First-principles data

Calculations on a surface Al atom (bonded to 5 O, and to O of the adsorbate; 0.1 Å below the adsorbate-free surface's top heavy atom; one of 2 alike) beside intact adsorbed acetic acid on clean α-Al2O3(1-102) slab (adsorbed at a surface density of 0.82 × 10¹⁴ per cm²) with r²SCAN ΔSCF on r²SCAN+rVV10 geometries (remark: at best metastable, as a reacted form is lower) yield a binding energy offset of the aluminum 2p3/2 photoemission peak from the substrate's own peak of -0.01 eV, an initial-state Al 2p3/2 chemical shift referenced to the substrate signal of -0.25 eV and a screening component of the substrate-referenced aluminum 2p3/2 binding-energy shift of 0.24 eV.